Calculated properties

compound	space group	case	method	density of states within about 0.2 eV of the Fermi energy [states/eV per atom]	average Fermi velocity [10⁵ m/s]
CoVAl	I4mm	in the unit cell of CoFeAl	PBEsol	0.915	2.532